Calculated properties

compound & symmetry & theory & result \\
\hline
GaMgNi$_{2}$ & Fm$\bar{3}$m & r²SCAN & nickel 3d density of states at the Fermi energy per eV per nickel atom 0.73; gallium 4s density of states at the Fermi energy per eV per gallium atom 0.059; gallium 4p density of states at the Fermi energy per eV per gallium atom 0.45 \\
Sr2NiZnGa2 & Ibam & r²SCAN & hyperbolic bandwidth 0.00 eV; average interband contribution to Im(ε) in the 800–2500 nm range 26 \\
Al$_{2}$Ba$_{2}$Ge$_{2}$Sr & Immm & r²SCAN & volume per atom 30.7 Å³ per atom \\
tantalum phosphide & I4$_{1}$md & r²SCAN & α$_{s}$ (opaque sample) 50 %; visible light transmittance of a 10 nm film 24 %; hyperbolic bandwidth 0.00 eV; average interband contribution to Im(ε) in the 800–2500 nm range 28 \\